First-principles data

[HSE] NiGeO3 [R-3, rhombohedral], (0001) facet, 4.5 Å thick film: calculated band gap = 4.47 eV
[r²SCAN] MoTi [Pmmn, orthorhombic], (010) facet, 7.9 Å thick film: calculated band gap = 0.00 eV
[SOGGA11-X] Ga3InTe3S [P3m1, trigonal], neutral Te_i center, 32-site supercell: calculated largest energy gap near the Fermi level = 2.534 eV, calculated energy gap between occupied and unoccupied states = 2.534 eV
[r²SCAN] Ga4AuSr2Ge3 [P-4m2, tetragonal], neutral Xe_i center, 40 atoms per supercell, pure elements as reference (remark: doubtful): ΔE_f = 6.21 eV
[optB88-vdW] Pd2Si [P31m], Na substituting for Si (site 2 of 2), 1 in 9: electronic density of states near the Fermi level (within about 0.4 eV) = 0.303 states/eV per atom
[HSE] TiPdPb [F-43m], Sb substituting for Pb, 1 in 8: calculated largest energy gap near the Fermi level = 0.560 eV, calculated energy gap between occupied and unoccupied states = 0.000 eV
[OFR2] CuLi2As [P-3m1, trigonal], neutral V_Li center (site 2 of 2), 32 atoms per supercell, pure elements as reference (remark: doubtful: it includes the strain energy of another functional's geometry): ΔE_f = 0.81 eV
[DFT-LDA] InGa4AlAs6 [P3] (remark: doubtful: it includes the strain energy of another functional's geometry): formation energy per atom = -0.33 eV per atom